Simulation summary

| Compound | Space group | System | Theory | WF [eV] |
|---|---|---|---|---|
| rhombohedral HfSrP2 | R-3m, no. 166 | (10-14) face | r²SCAN | 3.7 |
| orthorhombic TaZr3N2 | Cmcm, no. 63 | (201) face | r²SCAN | 3.1 |
| Co2Ni | Immm | (031) surface | r²SCAN | 5.0 |
| tetragonal ZrY8N11 | P4/mmm, no. 123 | (001) face | r²SCAN | 2.9 |
| hexagonal InRuLaH2 | P63/mmc, no. 194 | (10-11) face | r²SCAN | 3.3 |
| tetragonal NiMgSi | P4/nmm, no. 129 | (001) face, without spin polarization | r²SCAN | 3.4 |
| Cu6TaO8 | I422 | (100) surface | r²SCAN | 5.1 |
| MoNiP | P-62m | (20-21) surface, no spin | r²SCAN | 4.5 |
| Cu17O18 | P-1 | (001) surface | r²SCAN+U+rVV10 | 6.6 |
| cubic Sn7Co3 | Im-3m, no. 229 | (310) face, without spin polarization | r²SCAN | 4.3 |
| cubic Ag3GeO4 | P-43n, no. 218 | (110) face | r²SCAN | 5.6 |
| hexagonal Ga4Ti7B8 | P-6m2, no. 187 | (0001) face | r²SCAN | 4.6 |
| Ti7C6 | R-3 | (02-21) surface | GGA-PBEsol | 3.2 |
| tetragonal SnHfRh2 | I4/mmm, no. 139 | (213) face | r²SCAN | 4.4 |
| monoclinic CuH2S4 | C2/m, no. 12 | (10-1) face | r²SCAN+rVV10 | 4.5 |
| Fe2Co3Pd5 | P4/mmm | (105) surface | r²SCAN | 4.9 |
| orthorhombic Nb6O | Fddd, no. 70 | (103) face | r²SCAN | 4.4 |
| LiTaIr2 | Fm-3m | (221) surface | r²SCAN | 4.2 |
| rhombohedral ScGe6Te2 | R-3m, no. 166 | (0001) face | r²SCAN | 5.5 |
| TiV5C6 | C2/m | (10-1) surface | r²SCAN | 4.1 |
| orthorhombic CoTaB | Pnma, no. 62 | (101) face | r²SCAN | 3.9 |
| tetragonal Hg2CuPd2 | I4/mmm, no. 139 | (001) face | r²SCAN | 4.1 |
| cubic Be2NiCo | Fm-3m, no. 225 | (210) face, without spin polarization | r²SCAN | 4.6 |
| monoclinic Pt2NiHf3 | C2/c, no. 15 | (11-2) face, without spin polarization | r²SCAN | 4.1 |
| triclinic RuZr6O | P-1, no. 2 | (102) face | r²SCAN | 3.6 |
| trigonal Ti4Ga2N3 | P-3m1, no. 164 | (01-13) face | r²SCAN | 3.4 |
| orthorhombic Ir3Os3Re | Pbcm, no. 57 | (010) face | r²SCAN | 5.2 |
| trigonal Hf8N | P-3m1, no. 164 | (20-21) face | r²SCAN | 4.0 |
| rhombohedral V2TiC2 | R-3m, no. 166 | (01-18) face | r²SCAN | 3.9 |
| hexagonal Mg2Ca3As3 | P63/mcm, no. 193 | (0001) face | r²SCAN+rVV10 | 2.8 |
| hexagonal Ti3O | P6222, no. 180 | (10-13) face | r²SCAN | 3.9 |
| orthorhombic AlCu3Ho3Si2 | Pnma, no. 62 | (111) face | r²SCAN | 3.6 |